When Bi1 Cu1 O4 Ti1 in Pc, no. 7 is calculated with r2SCAN+rVV10, the calculated E_gap is 1.06 eV.
When Ag1 F3 Ge1 in P21/c, no. 14 is calculated with r2SCAN, the cell volume per atom is 16.3 Å3/atom.
When Cs1 S10 Sn4 Y1 in P-1, no. 2 is calculated with r2SCAN+rVV10, the cell volume per atom is 27.2 Å3/atom.
We ran r2SCAN on Al7 Be6 In5 N24 Si6 in P1, no. 1 and found that its mass per unit volume is 4.48 g/cc, its energy above the convex hull of competing phases is 55 meV per atom and its cohesive energy (E_coh) is 5.37 eV per atom.
When O6 Ti1 V1 Y2 in P21/c, no. 14 is calculated with r2SCAN+U, the magnetization M is 0.00 μB per atom.
When V2WO7 in Imm2 is calculated with r2SCAN+U+rVV10, the maximum local magnetic moment is 1.27 μB, the magnetic polarization J is 0.00 T and the FM stabilisation energy against the most favourable competing order is -23 meV per magnetic atom.
We ran r2SCAN+rVV10 on La1 O6 Sb1 Sn1 in Pna21, no. 33 and found that its formation energy from the elements is -2.41 eV per atom.
We ran r2SCAN on ZrRuSe in F-43m and found that its cell volume per atom is 18.7 Å3/atom.